Calculated properties

PBEsol predicts that a (001)-oriented tetragonal VO surface [P4/nmm] (d_slab = 17.9 Å) has an E_vac − EF of 2.84 eV.
r²SCAN predicts that the (001) surface of MgPd2As [Pnma] (8.4 Å film) has an E_vac − EF of 4.56 eV.